Calculations on dichromium carbide (Pnnm) with GGA-PBE yield a net spin moment of 0.00 μB per atom. With HSE, we obtain for BeCO3·H2O (Pc) a net spin moment of 0.00 μB per atom. Calculations on Sc3Co4Al (I4/mmm) with r²SCAN yield a net spin moment of 0.00 μB per atom. With r²SCAN+rVV10, we obtain for Cs4CaCdSe4 (I-4) a net spin moment of 0.00 μB per atom. Calculations on CsPtTl (F-43m) with GGA-PBE yield a net spin moment of 0.00 μB per atom. With GGA-PBE, we obtain for SiOTe (R-3) a net spin moment of 0.00 μB per atom. With r²SCAN+rVV10, we obtain for LaGeI (P-3m1) a net spin moment of 0.00 μB per atom. Calculations on Li2ZnO2 (P-4m2) with HSE yield a net spin moment of 0.00 μB per atom.